Calculated properties

Within PET-OMat-S (machine-learned potential), Cd6SnSe7 (space group I4/mmm) is found to have a lowest zone-centre optic mode frequency (negative when imaginary) of 25.74 cm-1. hcp Rh (space group P63/mmc) was studied in PET-OMat-S (machine-learned potential), where its lowest zone-centre optic mode frequency (negative when imaginary) equals 133.5 cm-1. Within LDA, a 2D sheet of tantalum disulphide is found to have a lowest zone-centre optic mode frequency (negative when imaginary) of 227.6 cm-1. Within MACE-MPA-0 (machine-learned potential), Ag2SiTe3 (space group #9) is found to have a lowest zone-centre optic mode frequency (negative when imaginary) of 27.83 cm-1. HfMoN2 (space group #164) was studied in SevenNet-l3i5 (machine-learned potential), where its lowest zone-centre optic mode frequency (negative when imaginary) equals 85.73 cm-1. Within PET-OMat-S (machine-learned potential), In2AlSb3 (space group I-4m2) (+1% biaxial strain in the (001) plane) is found to have a lowest zone-centre optic mode frequency (negative when imaginary) of 39.69 cm-1. Within LDA, TiNb2Si6 (space group C222) is found to have a lowest zone-centre optic mode frequency (negative when imaginary) of 132.8 cm-1. Within PET-OMAD-S (machine-learned potential), CaMg2Bi2 (space group P-3m1) (+0.5% biaxial strain in the (0001) plane) is found to have a lowest zone-centre optic mode frequency (negative when imaginary) of 57.28 cm-1.